Simulation summary

monoclinic Br8 Sr2 Tl1 Y1 (space group P2/m, #10) by r2SCAN+rVV10 shifted to the HSE06 gap => refractive index n (λ → ∞) 1.83, ε_inf 3.34, 589 nm refractive index 1.87, long-wavelength birefringence 0.046, birefringence value (Δn) at λ = 589 nm 0.054, Abbe's number 26
monoclinic Cl6 Na2 Pd1 (space group P21/c, #14) by hybrid DFT (HSE06) => calculated minimum vertical gap between the valence and conduction bands 2.78 eV, calculated SOC-corrected band gap 2.73 eV